Crystal & Space group & System & Functional & Remark & Result \\
\hline
Os & P63/mmc & Au on Os's site at the I2 stacking fault on (0001) & r2SCAN & - & gold Bader net charge at the nearest site to the fault plane -0.38 e; nearest-neighbor distance of Au on the site nearest the fault plane 2.753 Å; Bader charge of Au far from the fault -0.39 e; nearest-neighbor distance of Au far from the fault 2.728 Å; ΔV_rel at a site remote from the fault plane 2.8 Å^3 \\
α-cristobalite SiO2(101) with 4.9 single silanols per nm² & - & etch step (*O)SiF2(CH3) + H2O(g) → *OH + SiF2(CH3)(OH)(g) (H2O breaking the last Si-O back bond), 1.63 nm² cell & r2SCAN+rVV10 & this method missed its lab check on barriers & E_a (from the adsorbed state) 1.55 eV; transition-state energy minus the sum of the isolated reactant energies 0.84 eV; backward activation energy E_a,b (adsorbed products as reference) 1.22 eV \\
wurtzite AlN & P63mc & C on N's site next to S on N's site, charge +1, spin 1/2, about Cs symmetry, nucleus: Al with 3 N at 1.85 to 1.86 Å and 1 S at 2.21 Å, 3.15 Å from the atom with the most spin & r2SCAN on HSE06 geometries & - & quadrupole coupling constant C_Q(²⁷Al) 11.9 MHz; net spin within the atom's Voronoi cell 0.001 electrons \\
perfect crystal of C11b MoSi2 & - & pulled normal to (101) at 0 K with the lateral lattice held and no shear, in its smallest cell, which allows no slip, tension positive & PBEsol & - & σ_n at ε = 18% 41.6 GPa; σ_n at ε = 21% 42.6 GPa; σ_n at ε = 22.5% 42.7 GPa; σ_n at ε = 23.25% 42.6 GPa; σ_n at ε = 24% 42.5 GPa; σ_n at ε = 27% 41.9 GPa \\
hafnium disilicide & Cmcm & freestanding 2.43 nm (010) film, 16 atomic layers, both faces Si-terminated and cut 2.10 Å above the next Hf layer, 300 K, current along [100] & r2SCAN & not checked against measurements & ballistic conductance per width G/W at -0.2 eV relative to the Fermi level 14.3 G₀/nm; ballistic conductance per width G/W at -0.1 eV relative to the Fermi level 13.7 G₀/nm; ballistic conductance per width G/W at +0.1 eV relative to the Fermi level 12.1 G₀/nm; ballistic conductance per width G/W at +0.2 eV relative to the Fermi level 12.3 G₀/nm \\
monoclinic hafnia & - & vacant oxygen site neighboring substitutional lutetium on the hafnium site (VO–LuHf), charge -1, on the O site with 4 Hf at 2.14 to 2.25 Å & r2SCAN & the vacancy's electrons may be shared out unevenly & Bader effective charge of an individual O atom at a distance of 3.6 Å from the defect center -1.37 e \\
vanadium aluminum carbide & P6_3/mmc & manganese diffusing by the vacancy mechanism, on Al's site, paired with a vacancy of Al & PBEsol on r2SCAN geometries & not checked against measurements; activation energies built on it missed their lab check & migration energy in the (001) plane 0.96 eV; maximum saddle-point energy of the dopant-moving jumps, with the lowest dopant–vacancy pair as zero 0.96 eV \\
carbon & Fd-3m & interstitial hydrogen neighboring beryllium on a lattice site (H_i–Be_C), charge 0, Cs symmetry, local vibrational mode: the 2nd highest of 3 & r2SCAN & may depend on the cell's size and k-points & ν_harm 2183 cm⁻¹; harmonic frequency with the defect's H replaced by D 1670 cm⁻¹; harmonic frequency with ¹³C replacing one ¹²C atom 1.10 Å from the defect's H 2176 cm⁻¹ \\
the reaction N2H4* → 2 NH2* on Rh(111) precovered with 11.9 F per nm² & - & 1.01 nm² cell & harmonic transition-state theory on RPBE//rev-vdW-DF2 & any barrier to entering the layer is left out & log10 γ (reaction probability per gas-phase collision with the surface, no blocking by the layer, 300 °C) -8.3 \\
amorphous oxide with a metal composition of In:Ga:Zn = 2:3:1 & - & In atom (bonded to 5 O; 3.54 Å from the defect) at an O vacancy (charge 0; the missing O was bonded to 2 In, 1 Ga and 1 Zn; nearest metals Zn at 1.6 Å, Ga at 1.7 Å, In at 2.4 Å, In at 2.6 Å and In at 3.5 Å) & r2SCAN & such values missed their lab check, which had only other elements; a learned potential made the glass & C_Q(¹¹⁵In) 212 MHz; asymmetry parameter η of the electric field gradient tensor 0.21 \\
beta-gallium(III) oxide & C2/m & vacant oxygen site neighboring substitutional beryllium on the gallium site (VO–BeGa), in its lowest form at each charge & HSE06 & not checked against measurements & minimum eigenvalue of the elastic dipole tensor P(q = +1), electron chemical potential at the VBM (positive for a defect that expands the host) -9.3 eV; P_2 (principal elastic dipole components ordered P_1 ≤ P_2 ≤ P_3, positive = expansive), q = +1, E_F = E_VBM -6.6 eV; elastic dipole tensor, max. principal value (q = +1, E_F at VBM, > 0 for expansion) 1.6 eV \\
ordered In0.25Al0.75As & P-43m & substitutional barium on the indium site (BaIn), an ordered alloy & HSE06 & - & minimum Ba–As interatomic distance in charge state -1 2.97 Å; displacement of Ba from the lattice site in charge state -1 0.47 Å \\
(0001) surface of β-Si3N4 terminated by OH (6.0 nm⁻²) and NH (6.0 nm⁻²) & - & etch step (*N)Si(OH)3 + H2O(g) → *NH + Si(OH)4(g) (H2O breaking the last Si-N back bond, with a neighbouring group of the surface as the proton's relay; once the site has reacted with 2 H2O), 1.50 nm² cell & HSE06-D3(BJ)//r2SCAN+rVV10 with a ωB97M-V cluster correction & not checked against measurements; the reference surface relaxed to a lower form; the surface is metastable, as it has a lower form & energy change on adsorption of the intact reactant (negative if bound) -0.60 eV; E(separated products) − E(separated reactants) 0.35 eV; energy of the adsorbed products relative to the separated reactants -0.71 eV \\
amorphous In-Zn-O with In:Zn = 2:1 & - & O atom (bonded to 3 In and 1 Zn at 2.07 to 2.18 Å), defect-free, quenched sample 3 & r2SCAN & such values missed their lab check; a learned potential made the glass & C_Q (e²qQ/h) of ¹⁷O 2.83 MHz; asymmetry parameter η of the electric field gradient tensor 0.87 \\
Al(CH3)Cl2* fragmentation step giving AlCl2* + CH3* on a RuAl(110) slab with an Al/Ru mixed termination & - & - & harmonic transition-state theory on r2SCAN+rVV10//rev-vdW-DF2 & the same calculation in rev-vdW-DF2 missed its lab check on barriers; the slab's lower magnetic state isn't used & log₁₀ of the forward rate constant k_f (s⁻¹) at 200 °C 9.4; log₁₀ of the forward rate constant k_f (s⁻¹) at 300 °C 9.9; log₁₀ of the forward rate constant k_f (s⁻¹) at 400 °C 10.2; log10 of the reverse reaction rate per site in s⁻¹ at unit coverages and 300 °C 9.9; log10 of the reactive uptake coefficient per gas-surface collision at T = 300 °C 0.0 \\
gaseous SeO3 & - & name: selenium trioxide & G0W0@ωB97X-D3(BJ)//ωB97X-D3(BJ) & - & binding energy of occupied level 1 counted down from the HOMO, degenerate levels counted once 12.9 eV; binding energy of occupied level 2 counted down from the HOMO, degenerate levels counted once 13.5 eV; binding energy of occupied level 3 counted down from the HOMO, degenerate levels counted once 14.0 eV; binding energy of occupied level 4 counted down from the HOMO, degenerate levels counted once 17.0 eV; binding energy of occupied level 5 counted down from the HOMO, degenerate levels counted once 17.0 eV \\